{"compound": "Ba3Ca4", "space_group": "I4/mmm", "system": "(001) surface", "method": "r2SCAN", "surface energy γ [J m⁻²]": 0.3}
{"compound": "NaLa(CO3)2", "space_group": "Pmc21", "system": "(001) surface", "method": "r2SCAN", "surface energy γ [J m⁻²]": 0.6}